## adsorbed P2 on Al/Co-terminated CoAl(110)
optB88-vdW//rev-vdW-DF2 results
remark: the same calculation in rev-vdW-DF2 missed its lab check
formation energy with PH$_{3}$(g) and H$_{2}$(g) as reference states: -2.26 eV

## adsorbate-free Cu(111), reaction AlMe3 → AlMe2* + Me* (dissociative adsorption), A = 0.88 nm² per surface cell
r²SCAN+rVV10 results
TS bond length of the Al–C bond that is cleaved: 2.80 Å
lower bound on ν$_{imag}$ at the transition state: 73 cm⁻¹